Simulation summary

compound; space group; case; functional; remark; result; lab value
SiSe2; I-42d; -; GGA-PBEsol; -; E_f -0.41 eV/atom; SiSe2 (phase not stated): formation enthalpy = -177.6 kJ/mol (single crystal, 298.15 K, fluorine combustion calorimetry)
VW2N3; Cm; -; PET-MAD-S 1.6 (machine-learned potential); without LO-TO splitting; ω_max(Γ) 588 1/cm; -
chalcopyrite CuGaS2; I-42d; +0.75% biaxial strain in the (001) plane; MS-PBEl; -; "strain energy 0.365 meV atom⁻¹; average in-plane stress (σ_xx + σ_yy)/2 (tensile > 0) 0.742 GPa"; -
In5GaP4As2; P3m1; -; r²SCAN; -; "calculated density 4.937 g/cc; nearest-neighbor distance averaged over all atoms 2.526 Å; a-axis lattice constant 4.170 Å; length of lattice vector c 20.49 Å; average As-site bond length (4 nearest neighbors) 2.605 Å"; -
Ba6SeTe3S2; C2; -; GGA-PBEsol; -; m_h* (harmonic average over directions) 0.463 m₀; -
PtS2Cl2; C2/m; uniaxial strain ∥ [010]: +2.4%; PET-MAD-S 1.6+D3(BJ) (machine-learned potential); -; lowest Γ-point phonon frequency excluding acoustic modes (imaginary reported as negative) 98.40 1/cm; -
TiAg3; P63/mmc; +2% (0001) biaxial strain, out-of-plane dimension fixed; HSE; -; computed bandgap 0.00 eV; -
Mg3ZnSe4; P4/mmm; -; WC; -; computed bandgap 0.29 eV; -